First-principles data

gaseous VO(OEt)3⁻ (doublet, anion of: triethoxooxovanadium) was studied in ωB97X-D3(BJ), where its lowest Hirshfeld spin population on one ethoxo ligand equals 0.01 and its highest Hirshfeld spin population on one ethoxo ligand equals 0.05.